DFT results

three-step thermal ALD of Ir on the Ir(211) surface with sequential Ir(CH2CHCH2)3, O2 and H2 exposures, doses: 10 Pa for 2 s then 100 Pa for 10 s then 100 Pa for 10 s, with 5 s purges
functional: a mean-field microkinetic model on optB88-vdW//rev-vdW-DF2 (worse than guessing on published processes)
remark: this model missed its lab check; every site acts as a step edge in the model; the precursor already loosens a ligand as it lands; the model has no sink for the precursor's carbon, so any that stays limits growth; no sign that the precursor is stable; the window has gaps; near this end, the outcome rests on a by-product's vapour pressure, which is very unsure; near this end, growth that counts as self-limited may still rise with the dose
highest temperature of the ALD window (scanned from 50 to 400 °C): 300 °C

bare Si(001)-2×1, band of the antisymmetric Sn-H stretch of SnH3 bonded to Si (one mode per cell) at the reacting site after the step SnH4(g) → SnH3* + H* (at the two atoms of one dimer (bare Si and bare Si)), 2.4 nm² supercell
functional: PBEsol
remark: the product may have lower forms
harmonic wavenumber: 1879 cm-1

two-atom system of uncharged W and Ir in free space, zero of energy at infinitely separated atoms, lowest electronic state obtained
functional: scalar-relativistic r2SCAN
remark: not checked against measurements
interaction energy (0.45 Å apart): 7507.7 eV
interaction energy (0.5 Å apart): 5279.4 eV
interaction energy (0.6 Å apart): 2662.8 eV
interaction energy (0.7 Å apart): 1449.1 eV
interaction energy (0.8 Å apart): 823.1 eV
interaction energy (0.9 Å apart): 479.7 eV

the gas-phase dissociative electron attachment e⁻ + SeCl(NCO) → Se(NCO)⁻ + Cl
functional: CCSD(T)//ωB97X-D3(BJ)
remark: not checked against measurements
thermochemical threshold energy at 0 K: -0.17 eV

ion-pair production in the gas phase (e + MgI(OH) → Mg(OH)⁺ + I⁻ + e)
functional: CCSD(T)//ωB97X-D3(BJ)
remark: not checked against measurements
thermochemical threshold energy at 0 K: 7.87 eV

gaseous SH(OiPr)⁻, doublet, anion of: hydrido(isopropoxo)sulfur
functional: ωB97X-D3(BJ)
zero-point energy: 2.817 eV

H-covered pseudomorphic Si0.75Ge0.25(001)-2×1 with the in-plane lattice of Si, film strain −1.0%, reaction H* + H* → H2(g) (recombinative desorption) at neighbouring atoms of two dimers in one row (Si-H and Ge-H), surface cell area 2.36 nm²
functional: transition-state theory on rev-vdW-DF2//r2SCAN+rVV10
remark: r2SCAN+rVV10 missed its lab check on barriers; one random arrangement of the alloy
log10 of the rate constant of crossing the barrier in s⁻¹ (400 °C): 1.5
log10 of the rate constant of crossing the barrier in s⁻¹ (600 °C): 4.5
log10 of the rate constant of crossing the barrier in s⁻¹ (800 °C): 6.4
log10 of the rate constant of crossing the barrier in s⁻¹ (1000 °C): 7.7

Mg-doped tetragonal (P42/nmc) ZrO2 with Mg on 3.12% of cation sites and compensating vacancies on 1.56% of O sites, in-plane lattice fixed to the polar phase's (001) plane at -3% biaxial strain, most stable orientation of this phase, one Zr31MgO63 special quasirandom structure
functional: r2SCAN
remark: the same calculation in r2SCAN+rVV10 missed its lab check
mean static permittivity (at fixed strain): 42.5
static permittivity normal to the film (at fixed strain, with its fourfold axis along the film's normal): 18.5
lowest principal static permittivity (at fixed strain): 18.5
middle principal static permittivity (at fixed strain): 49.1
highest principal static permittivity (at fixed strain): 60.0

a-Al2O3 with a surface OH coverage of 7.2 per nm², reaction O-H* + AlMe2(OiPr) → O-AlMe2* + iPrOH (AlMe2(OiPr) = isopropoxodimethylaluminium) at a full inhibitor layer of bis(dimethylamino)dimethylsilane (bound by SiMe2(NMe2)2 + H* → SiC4H12N* + C2H7N; 1.8 per nm²), less one molecule per cell,, 1.11 nm² surface unit cell
functional: optB88-vdW//r2SCAN+rVV10
remark: not checked against measurements; one patch of a glass that a learned potential made; the slab has a lower form
transition-state energy (relative to the separated reactants): -1.70 eV
activation barrier (from the adsorbed state): 0.83 eV
shift of the transition-state energy by the inhibitor (inhibited less uninhibited surface, each at its best site): 0.71 eV
reaction energy (from the separated reactants to the adsorbed products): -2.14 eV
reaction energy (from the separated reactants to the separated products): -1.05 eV

gaseous NiCl2(cod), name: dichloro(1,5-cyclooctadiene)nickel
functional: B2GP-PLYP-D3(BJ)//ωB97X-D3(BJ)
remark: not checked against measurements; the double hybrid and the other functionals disagree
anion vertical detachment energy: 3.31 eV

(-111)-oriented monoclinic HfO2 after surface hydroxylation (2.3 × 10¹⁴ terminal and 2.3 × 10¹⁴ bridging OH groups/cm²), Cl atom (in Cl3MoO; bonded to Mo, and to Hf of the surface; Cl-Mo 2.56 Å, Cl-surface Hf 2.62 Å) of the adsorbed product of the step O-H* + MoOCl4 → O-MoOCl3* + HCl, adsorbate coverage of 0.76 per nm²
functional: HSE06 ΔSCF on r2SCAN+rVV10 geometries
remark: its lab check passed, but had no case like this; the product may have lower forms
core-level Cl 2p3/2 binding energy (from the vacuum level of the adsorbate-free surface, calibrated to one measured line): 203.57 eV

V_O defect in amorphous Ga2O3
functional: HSE06
remark: a learned potential made the glass; not checked against measurements; the RPA puts such levels lower in energy
standard deviation over samples of the transition level (+2/0, between each charge's most stable site): 0.16 eV

InGaZnO4 [P2/m], complex of a zinc-on-gallium antisite defect and a zinc-on-gallium antisite defect, Ga and Zn ordered in rows, charge -1, spin 1/2, about Cs symmetry, nucleus: Zn with 4 O at 1.96 to 2.00 Å, 2.0 Å from the atom with the most spin
functional: r2SCAN on HSE06 geometries
remark: the isotropic part lacks core polarization
isotropic ⁶⁷Zn hyperfine coupling a: -19.0 MHz
axial ⁶⁷Zn hyperfine coupling b (A∥ = a + 2b): -2.19 MHz

two-atom system of uncharged Ca and Tl in free space, lowest state identified, spin-unrestricted SCF
functional: scalar-relativistic r2SCAN
expectation value of S² (0.7 Å apart): 3.76
expectation value of S² (0.8 Å apart): 3.76
expectation value of S² (0.9 Å apart): 0.76
expectation value of S² (1 Å apart): 0.76
expectation value of S² (1.1 Å apart): 0.76
expectation value of S² (1.2 Å apart): 0.76

wurtzite BeO [P63mc], In on Be's site, charge -1, no free-carrier scattering, averaged over directions
functional: HSE06 (partly with r2SCAN force constants) + T-matrix and Boltzmann transport
remark: the same calculation in r2SCAN missed its lab check on dopants that give free carriers; the defect's scattering is probably a little low; from a small supercell, whose images affect the defect strongly
threshold defect concentration (lowering the lattice thermal conductivity at 300 K by 10%): 2.8e+18 cm⁻³
threshold defect concentration (lowering the lattice thermal conductivity at 300 K by 50%): 3.4e+19 cm⁻³

rutile GeO2 [P42/mnm], P on Ge's site, charge +1, no free-carrier scattering, 1e20 defects/cm³, averaged over directions
functional: PBEsol (partly with r2SCAN force constants) + T-matrix and Boltzmann transport
remark: the same calculation in r2SCAN missed its lab check on dopants that give free carriers; the defect's scattering is probably a little low
lattice thermal conductivity at 200 K: 65.1 W/(m K)
lattice thermal conductivity at 400 K: 28.7 W/(m K)
lattice thermal conductivity at 600 K: 18.5 W/(m K)

interstitial N at the coincidence interface of Al-terminated θ-CuAl2(001) with TiN(001), one solute per 0.72 nm² of interface, lattice-matched at 1:4 surface cells with a 0° twist, mismatch strain of 0.3% and 0.3% taken up by TiN
functional: PBEsol
remark: not checked against measurements; an idealized interface, with no sites tried inside the TiN
segregation energy from an interstitial site in bulk CuAl2 (negative if bound) (most stable site): -0.07 eV

C at the (10-12)[1-210] symmetric tilt boundary in hexagonal close-packed Ru, 1.46 at/nm² of solute
functional: RPBE
remark: the same calculation in r2SCAN missed its lab check
segregation energy from its most stable site in bulk Ru (negative if bound) (most stable site): -0.70 eV

initially bare wurtzite ZnO(10-10) after substituting 2 Br for each of 6.0 O per nm², surface unit cell of 1.34 nm²
functional: r2SCAN+rVV10
number of broken back bonds in the cell: 0.0

gas-phase oxidative-addition pathway from NiCl2 + Si2H6 to Ni(SiH3)2Cl2
functional: transition-state theory with Eckart tunneling on ωB97M-V//ωB97X-D3(BJ)
remark: this method missed its lab check on rates; spin-contaminated; part of the path wasn't followed, so the barrier may be higher; needs a change of spin, so may be far slower; may be far slower at low pressure; a path in another spin may be far faster
log10 of the reaction probability per collision (100 °C, singlet path, high-pressure limit): -8.2
log10 of the reaction probability per collision (200 °C, singlet path, high-pressure limit): -7.5
log10 of the reaction probability per collision (300 °C, singlet path, high-pressure limit): -7.0
log10 of the reaction probability per collision (400 °C, singlet path, high-pressure limit): -6.6

reaction CH3C(CH2)C(CH3)CH3* → dmbd* + H* on Al-terminated RuAl(100), dmbd: 2,3-dimethylbutadiene
functional: harmonic transition-state theory on rev-vdW-DF2
remark: this method missed its lab check on barriers
log10 of the forward rate constant in s⁻¹ (200 °C): 1.8
log10 of the forward rate constant in s⁻¹ (300 °C): 3.7
log10 of the forward rate constant in s⁻¹ (400 °C): 5.0
log10 of the backward rate constant in s⁻¹ (300 °C, per site at unit coverages): 2.3

sinoite (Si2ON2), silicon-site cobalt, growth conditions chosen to minimise the dopant's formation energy, chemical potentials of 0 eV (Co) and -1.69 eV (Si) referenced to the elements
functional: r2SCAN with HSE06 band edges
remark: an unsure finite-size correction; not checked against measurements
formation energy with Fermi level at valence band top (charge -3): 17.41 eV
formation energy with Fermi level at valence band top (charge -4): 24.10 eV

Mo [Im-3m], substitutional P (Mo site) at the 1/2⟨111⟩ dislocation of screw character, Burgers vector b = 1/2⟨111⟩, ξ = ⟨111⟩, linear defect density of 1 per 8.1 Å
functional: PBEsol
remark: the same calculation in r2SCAN missed its lab check in other metals
binding energy to the dislocation (positive if they attract): 0.90 eV

amorphous In-Ga-Zn oxide (In:Ga:Zn = 4:2:3), In atom (with a share of the trapped electrons; neighbours O at 2.12, 2.20, 2.21, 2.23 and 2.29 Å; nearest metal In at 2.81 Å; 2.09 Å from the defect) at an O vacancy (charge 0; the missing O was bonded to 3 In; nearest metals In at 1.5 Å, In at 2.1 Å, In at 2.5 Å, Zn at 2.8 Å and Zn at 3.3 Å)
functional: HSE06 on r2SCAN geometries
remark: such values missed their lab check, which had only other elements; a learned potential made the glass; the sign means little, as η is near 1
quadrupole coupling C_Q of ¹¹⁵In: 87 MHz
field-gradient asymmetry η: 0.98

a-Ga-Zn-O (cation ratio Ga:Zn = 5:1), O atom (bonded to 2 Ga and 1 Zn; 3.61 Å from the defect) at interstitial H (charge -1; as H on metal; nearest metals Ga at 1.5 Å, Ga at 2.0 Å, Ga at 3.2 Å, Zn at 3.3 Å and Ga at 3.6 Å)
functional: LAK on r2SCAN geometries
remark: such values missed their lab check; a learned potential made the glass; usually not the lowest form at this charge; includes a lasting rearrangement of the glass
quadrupole coupling C_Q of ¹⁷O: 5.16 MHz

clean TiN(100) surface, reaction ethanedithiol → C2H5S2* + H* (by S-H scission, on the surface's metal atoms; ethanedithiol = 1,2-ethanedithiol), 10 Pa gas pressure, 1.16 nm² cell
functional: transition-state theory on rev-vdW-DF2//r2SCAN+rVV10
remark: this method missed its lab check on sticking probabilities; a structure isn't fully relaxed; its electronic state is in doubt; with estimated vibrations
Arrhenius activation energy of the reaction from the adsorbed state (250 °C): 0.54 eV
log10 of the rate constant of the reaction from the adsorbed state in s⁻¹ (250 °C): 7.2

HfI4 on W(110) precovered with 0.5 ML O in threefold hollow sites, (2×1) cell, coverage 0.88 × 10¹⁴ cm⁻², molecular state
functional: r2SCAN+rVV10
remark: not checked against measurements
adsorption energy (negative if bound): -3.46 eV

TaBr5 on unpassivated, bare Cu(111), coverage 1.14 × 10¹⁴ cm⁻², molecular state
functional: r2SCAN+rVV10
shortest bond from adsorbate Ta to surface Cu: 2.52 Å
shortest bond from adsorbate Br to surface Cu: 2.51 Å
largest change in Br-Ta bond length on adsorption: 0.242 Å

AlN(0001) surface terminated by NH2 on three quarters of the top Al and by NH3 on the remaining quarter, acetylacetone (enol) adsorbed, 1.00 nm² surface unit cell
functional: r2SCAN+rVV10
remark: the polar slab has an unscreened field
shortest distance from the molecule's H to the surface's H: 2.29 Å
net Bader charge of the adsorbed molecule: -0.01 e

interstitial B at the (112)[1-10] symmetric tilt grain boundary in C11b WSi2, one solute atom per 0.82 nm²
functional: r2SCAN
remark: not checked against measurements
Rice-Wang change in the work of separation per solute atom (negative if embrittling) (solute at its most stable site on either fracture surface): -0.61 eV
change in the work of separation per area (solute at its most stable site on either fracture surface): -0.12 J/m²
free-surface segregation energy from an interstitial site in bulk WSi2 (negative if bound) (solute at its most stable site on either fracture surface): -2.87 eV

antipolar orthorhombic (Pbca) Hf0.5Zr0.5O2 with Al on 12.5% of the cation sites, Si on 6.25% of the cation sites and compensating vacancies on 3.12% of the O sites, stress-free, one quasi-random Hf13Zr13Al4Si2O62 cell
functional: r2SCAN+rVV10
remark: not checked against measurements
calculated band gap (counting any defect levels): 4.2 eV

reaction CoCp2* + H* → Co(Cp)* + CpH* on Al/Co-terminated CoAl(110)
functional: optB88-vdW//rev-vdW-DF2
remark: this method puts whole depositions too far uphill; the program warned about an electronic state
reaction energy (each species adsorbed separately): -1.46 eV